Calculated properties

Q: What does LDA give for the (10-10) surface of alpha-NiS (space group No. 194) (d_slab = 8.8 Å)?
A: The surface energy γ is 0.93 J/m^2.

Q: What does r2SCAN+rVV10 give for the (1 1 0) surface of ordered NbW0.5Mo0.5 (space group No. 123) (d_slab = 6.8 Å)?
A: The surface energy γ is 3.23 J/m^2.

Task: estimate the PET-OMAD-S (machine-learned potential) result for the (10-10) surface of Rh2In2Sn (space group P-3m1) (3.8 Å film).
Answer: surface energy γ 1.52 J/m^2

Task: estimate the MACE-MPA-0 (machine-learned potential) result for the (1 0 0) surface of Pd2Mo (space group No. 63) (d_slab = 16.4 Å).
Answer: surface energy γ 1.90 J/m^2

Task: estimate the r2SCAN+SOC result for the (11-20) surface of ZnPd4Sc2Y (space group No. 166) (d_slab = 6.8 Å) (remark: doubtful: it includes the strain energy of another functional's geometry).
Answer: surface energy γ 1.24 J/m^2

Task: estimate the MACE-MPA-0 (machine-learned potential) result for the (1 0 0) surface of V3Sc2O8 (space group No. 12) (d_slab = 9.9 Å).
Answer: surface energy γ 1.18 J/m^2

Q: What does GGA-PBEsol give for the (0 1 0) surface of Cd3S2Te (space group No. 44) (d_slab = 12.8 Å)?
A: The surface energy γ is 0.43 J/m^2.

Task: estimate the rev-vdW-DF2 result for the (10-10) surface of HfN (space group No. 194) (d_slab = 10.8 Å) (remark: doubtful: it includes the strain energy of another functional's geometry).
Answer: surface energy γ 2.53 J/m^2